{"formula": "an O vacancy near the interface of SiO2 on the polar faces of Al0.25Ga0.75N", "case": "4.1 Å into the amorphous SiO2 from interface 2, the N face, (000-1), of Al0.25Ga0.75N against SiO2, at a site bonded to 2 Si", "xc": "HSE06", "remark": "one site in one model; shallow levels aren't counted", "stable charge state at the VBM of Al₀.₂₅Ga₀.₇₅N [e]": 2, "stable charge state for the Fermi level at the Al₀.₂₅Ga₀.₇₅N conduction band minimum [e]": 0.00}